First-principles data

When amorphous La53Si47 oxynitride with 18% N is calculated with r2SCAN+rVV10 (remark: a learned potential made the glass), the volumetric mass density is 4.974 g/cc, the Young's modulus of elasticity is 88.589 GPa, the average coordination number of the cations is 5.709, the average bond distance is 2.247 Å and the formation energy per atom (E_form) is -3.079 eV per atom.